First-principles data

Al$_{2}$Ge$_{2}$O$_{7}$ (P2$_{1}$/m), neutral Ge-site vacancy (site 1 of 2), 44 atoms per supercell | r2SCAN+rVV10 | net spin magnetisation per cell 2 μ_B | maximum spin magnetic moment on a single atom 0.761 μ_B
α-CaF$_{2}$, substitutional Rh impurity at the Ca site, 1-in-8 replacement | rMS-RPBEl | net spin magnetisation per cell 3 μ_B | maximum spin magnetic moment on a single atom 2.578 μ_B
Al7P2AsSb4 (R3m), Sn substituting for Sb (site 1 of 4), 1 in 16 | rev-vdW-DF2 (remark: doubtful) | net spin magnetisation per cell 0.473 μ_B | maximum spin magnetic moment on a single atom 0.123 μ_B
MgMn2Cl6 (C2/m), neutral Mg vacancy, 36-atom cell | rVV10 (remark: not the ground state) | net spin magnetisation per cell 38 μ_B | maximum spin magnetic moment on a single atom 4.469 μ_B
CuHgF$_{5}$ (P$\bar{1}$), neutral F-site vacancy (next to 2 Cu), 28 atoms per supercell | PBEsol | net spin magnetisation per cell 0.958 μ_B | maximum spin magnetic moment on a single atom 0.921 μ_B
Ba2RuH6 (Fm-3m), neutral Ru vacancy, 36-atom cell | SCAN+rVV10 | net spin magnetisation per cell 2 μ_B | maximum spin magnetic moment on a single atom 0.557 μ_B
SrTiP2O8 (C2/c), substitutional chlorine impurity at the oxygen site (site 4 of 4), x_Cl = 3.12% | AM05 | net spin magnetisation per cell 1 μ_B | maximum spin magnetic moment on a single atom 0.384 μ_B
ZnInAsTe (R3m), substitutional Bi impurity at the Te site, 1-in-7 replacement | r2SCAN (remark: doubtful) | net spin magnetisation per cell 0.250 μ_B | maximum spin magnetic moment on a single atom 0.047 μ_B
SrH$_{2}$S$_{2}$ (P$\bar{3}$m1), neutral H-site vacancy, 45 atoms per supercell | r2SCAN+rVV10 | net spin magnetisation per cell 1 μ_B
CePd2Al3 (P6/mmm), substitutional silicon impurity at the aluminum site, x_Si = 5.56% | PBEsol (remark: doubtful) | net spin magnetisation per cell 2.06 μ_B
BaLaZnNbO$_{6}$ (P1), substitutional F impurity at the O site (site 3 of 6), 1-in-24 replacement | AM05 | net spin magnetisation per cell 1 μ_B | maximum spin magnetic moment on a single atom 0.578 μ_B
InAl$_{3}$PAs$_{3}$ (Pmm2), substitutional Mg impurity at the In site, 1-in-4 replacement | vdW-DF-C09 (remark: doubtful) | net spin magnetisation per cell 0.234 μ_B | maximum spin magnetic moment on a single atom 0.093 μ_B
LiBaBO$_{3}$ (P2$_{1}$/c), substitutional Ge impurity at the B site, 1-in-8 replacement | PBEsol | net spin magnetisation per cell 1 μ_B | maximum spin magnetic moment on a single atom 0.123 μ_B
CsAsH (C2/m), neutral H-site vacancy, 54 atoms per supercell | DD-PBE0 | net spin magnetisation per cell 1 μ_B | maximum spin magnetic moment on a single atom 0.236 μ_B
YScIn$_{2}$N$_{4}$ (I4/mmm), neutral Y-site vacancy, 32 atoms per supercell | PBEsol (remark: doubtful: the moment doesn't fit the electron count, so bands are partly filled on this k-mesh) | net spin magnetisation per cell 1.195 μ_B | maximum spin magnetic moment on a single atom 0.121 μ_B
AlB$_{2}$As$_{3}$ (P3m1), substitutional Si impurity at the As site (next to 3 Al and 1 B), 1-in-27 replacement | LDA (remark: doubtful) | net spin magnetisation per cell 0.004 μ_B | maximum spin magnetic moment on a single atom 0.000 μ_B
Mn$_{4}$CrSe$_{8}$ (R$\bar{3}$m), neutral Se-site vacancy (4-fold site), 26 atoms per supercell | HSE06 | net spin magnetisation per cell 38 μ_B | maximum spin magnetic moment on a single atom 4.372 μ_B
GaS (R$\bar{3}$m), substitutional Ru impurity at the Ga site, 1-in-14 replacement | r2SCAN+D3(BJ)-ATM | net spin magnetisation per cell 1 μ_B | maximum spin magnetic moment on a single atom 0.587 μ_B
W2Mo2S5Te3 (P3m1), neutral Te vacancy (site 1 of 3), 48-atom cell | LDA | net spin magnetisation per cell 0.003 μ_B | maximum spin magnetic moment on a single atom 0.000 μ_B
α-TeO2 (P41212), Ir substituting for Te, 6.25% Ir | r2SCAN | net spin magnetisation per cell 1 μ_B | maximum spin magnetic moment on a single atom 0.524 μ_B
In4P2AsSb (Pmm2), O substituting for P (site 3 of 3), 1 in 8 | HSE06 (remark: doubtful) | net spin magnetisation per cell 0.000 μ_B | maximum spin magnetic moment on a single atom 0.000 μ_B
NiZn$_{2}$O$_{4}$ (Imma), neutral O-site vacancy (next to 2 Ni and 2 Zn), 28 atoms per supercell | HSE12 | net spin magnetisation per cell 2 μ_B | maximum spin magnetic moment on a single atom 0.843 μ_B
PdSe$_{6}$Cl$_{2}$ (P2$_{1}$/c), neutral antisite Cl on the Pd sublattice, 36 atoms per supercell | PBEsol (remark: doubtful) | net spin magnetisation per cell 0.000 μ_B | maximum spin magnetic moment on a single atom 0.000 μ_B
Mg$_{14}$CrGa (P$\bar{6}$m2), neutral Mg-site vacancy (next to 2 Ga and 10 Mg), 32 atoms per supercell | r2SCAN (remark: doubtful) | net spin magnetisation per cell 8.176 μ_B